## substitutional N on the O site in amorphous Ga-Zn-O (Ga:Zn = 1:5), Fermi level at Ec, μ referenced to ½E[N2] and ½E[O2]
HISS results
remark: a learned potential made the glass; not checked against measurements, and a related check on crystals missed; a single hole may be bound too weakly
σ(E_f) over sites, q = 0: 0.20 eV

## cyclopentadiene/Rh(211) adsorption system
detailed balance with unit sticking on optB88-vdW//rev-vdW-DF2 results
remark: the same calculation in rev-vdW-DF2 missed its lab check on binding energies
log10 k_des (s⁻¹) at 200 °C: -10.4
log10 k_des (s⁻¹) at 300 °C: -5.5
log10 k_des (s⁻¹) at 400 °C: -2.1

## Cu2O(100) with 5.6 bridging OH per 100 Å² (model for the native oxide on copper), reaction Hf(NMe2)4 → Hf(NMe2)3* + NMe2* (Hf(NMe2)4 = tetrakis(dimethylamido)hafnium) at a full inhibitor layer of bis(dimethylamino)dimethylsilane (bound by SiMe2(NMe2)2 + H* → SiC4H12N* + C2H7N; 1.4 per nm²), less one molecule per cell,, supercell area of 1.43 nm²
r²SCAN+rVV10 results
remark: not checked against measurements; in the adsorbed product the ligand only bridges to the surface
ΔE, separated reactants → adsorbed products: -1.51 eV

## one Sc atom on free-standing monolayer 1H-TaS2 with one S vacancy in the upper face
RPBE on rev-vdW-DF2 geometries results
remark: not checked against measurements
out-of-plane diffusion barrier across the sheet from the top side, from the landing site: 2.59 eV
Eb(bottom→top) through the sheet, referenced to the landing site: 2.65 eV

## B-for-Si substitution at an undercoordinated Si site (three Si–N back bonds, one dangling bond) near the interface in SiO2-capped Si3N4, 2.0 Å from interface 1 on the amorphous Si3N4 side
HSE06 results
remark: one site in one model; shallow levels aren't counted
stable charge state across the a-Si3N4 band gap: 0.00 e

## surface reaction CH3CH(CH3)NC(CH3)N(ads) + O(ads) → CH3C(CH3)NC(CH3)N(ads) + OH(ads) on Cu(111)
harmonic transition-state theory on RPBE//rev-vdW-DF2 results
log10 of the forward rate constant in s⁻¹ at 200 °C, per site at unit coverages: 4.0
log10 of the forward rate constant in s⁻¹ at 300 °C, per site at unit coverages: 5.5
log10 of the forward rate constant in s⁻¹ at 400 °C, per site at unit coverages: 6.6
300 °C reverse rate constant per site at unit coverages, log10(k/s⁻¹): 0.6

## elemental ruthenium (Ru) (P6_3/mmc), cleavage along a (0001) plane doped with Ti at Ru sites, 1 Ti per 4 primitive in-plane unit cells (planar density 3.95 × 10¹⁴ cm⁻²), electrically neutral cell, cleaved between layers initially 2.13 Å apart, Ti on the relaxed fracture surface
r2SCAN results
QTAIM atomic charge q(Ti): 1.35 e
shortest Ti-Ru interatomic distance: 2.65 angstrom
vertical position of Ti with respect to the outermost host atom (positive outward): 0.08 angstrom

## indium monophosphide (InP) (F-43m), under uniaxial tension along [221], all other stress components relaxed
HSE06 on r²SCAN geometries results
remark: the same calculation in r2SCAN missed its lab check
estimated ideal tensile strength σ_ideal at the r2SCAN peak-stress strain: 12.7 GPa